Calculated properties

Pd3ZrSSe4 (space group P3m1) | r²SCAN | average DOS within approximately ±0.2 eV of the Fermi level 0.578 states/eV per atom
trigonal B4P2BiSb (space group #156) | r²SCAN | average DOS within approximately ±0.2 eV of the Fermi level 0.080 states/eV per atom
RhRu6Pt (space group P-6m2), on the lattice of RhCo6Pt | r²SCAN | average DOS within approximately ±0.2 eV of the Fermi level 0.756 states/eV per atom | isotropic shear modulus μ (Hill approximation) 278.2 GPa | Hill-averaged Young's modulus 728.4 GPa | elastic stiffness constant C11 1032 GPa | elastic stiffness constant C12 437.0 GPa | elastic stiffness constant C13 404.1 GPa
hexagonal WNiP (space group #189), -3.6% [0001] uniaxial strain | mBEEF | average DOS within approximately ±0.2 eV of the Fermi level 0.674 states/eV per atom
Ti2Ag (space group Cmmm) | LDA | average DOS within approximately ±0.2 eV of the Fermi level 1.815 states/eV per atom | maximum spin magnetic moment on a single atom 0.000 Bohr magnetons
orthorhombic Co4RuNiAl2 (space group #65) | r2SCAN-L | average DOS within approximately ±0.2 eV of the Fermi level 1.118 states/eV per atom | spin polarization ratio near the Fermi energy -40.29 % | maximum spin magnetic moment on a single atom 1.050 Bohr magnetons
TiPt2Al4 (space group R-3m), -1.5% biaxial strain in the (11-20) plane | GGA-PBEsol | average DOS within approximately ±0.2 eV of the Fermi level 0.586 states/eV per atom | spin polarization ratio near the Fermi energy 51.48 % | maximum spin magnetic moment on a single atom 0.458 Bohr magnetons | ΔE vs. the undeformed cell 6.141 meV/atom | mean in-plane stress (negative in compression) -4.235 GPa
In3BN2P2 (space group P3m1), -2.4% biaxial strain in the (0001) plane | GGA-PBEsol | average DOS within approximately ±0.2 eV of the Fermi level 0.141 states/eV per atom | ΔE vs. the undeformed cell 11.80 meV/atom | mean in-plane stress (negative in compression) -4.558 GPa
C15 LaNi2 (space group #227) | AM05 | average DOS within approximately ±0.2 eV of the Fermi level 0.595 states/eV per atom
tetragonal Ba2ZnAg3Sn4 (space group #115) | r²SCAN | average DOS within approximately ±0.2 eV of the Fermi level 0.432 states/eV per atom
monoclinic Ti5In2 (space group #12) | LDA | average DOS within approximately ±0.2 eV of the Fermi level 1.091 states/eV per atom
tetragonal Hf4MoN4 (space group #87) | GGA-PBEsol | average DOS within approximately ±0.2 eV of the Fermi level 0.213 states/eV per atom | isotropic shear modulus μ (Hill approximation) 156.8 GPa | Hill-averaged Young's modulus 391.9 GPa | elastic stiffness constant C11 494.9 GPa | elastic stiffness constant C12 196.3 GPa | elastic stiffness constant C13 96.35 GPa